DFT results

At the r²SCAN+SOC level, MgFePt₂ (space group P4/mmm, #123) shows a N(E) within ~0.2 eV of EF of 0.496 states/eV per atom, a maximum local spin moment of 3.340 Bohr magnetons and a max. abs. orbital moment on a single atom of 0.060 Bohr magnetons.

At the PBEsol level, V₂Sn (space group I4/mmm, #139) shows a N(E) within ~0.2 eV of EF of 0.671 states/eV per atom and a Fermi velocity averaged over the Fermi surface of 3.285 10⁵ m/s.